At the r²SCAN+U level, Rb3Sr2UO6 (space group C2/m, no. 12) (T = 300 K) shows a cubic forces at classical thermal displacements percent of harmonic of 18, a four phonon percent of heat carrying phonons scattering of 13 and a tunnelling percent of conductivity of 8.
At the r2SCAN level, Ba3WO6 (space group R-3) (at 300 K) shows a cubic forces at classical thermal displacements percent of harmonic of 17, a four phonon percent of heat carrying phonons scattering of 5 and a tunnelling percent of conductivity of 12.